DFT results

PET-MAD, anharmonic (SCPH), static frequency at 300 K, on a structure that the potential relaxed and DFT didn't predicts that Ag2Li2Na2Se3 (I4mm) (temperature: 300) has a lowest static optical phonon frequency at Γ (SCPH, ML potential, 300 K) of 40 cm^-1. PET-OMAD, anharmonic (SCPH), static frequency at 300 K (on a structure that the potential relaxed and DFT didn't) predicts that MgSn4Te5 (I4/m) (temperature: 300) has a lowest static optical phonon frequency at Γ (SCPH, ML potential, 300 K) of 38 cm^-1. PET-OMat, anharmonic (SCPH), static frequency at 300 K, on a structure that the potential relaxed and DFT didn't predicts that Sr2Ac2N3H (R-3m) (temperature: 300) has a lowest static optical phonon frequency at Γ (SCPH, ML potential, 300 K) of 17 cm^-1. PET-OMat, anharmonic (SCPH), static frequency at 300 K, on a structure that the potential relaxed and DFT didn't predicts that LaNi4Th4 (Immm) (temperature: 300) has a lowest static optical phonon frequency at Γ (SCPH, ML potential, 300 K) of 32 cm^-1.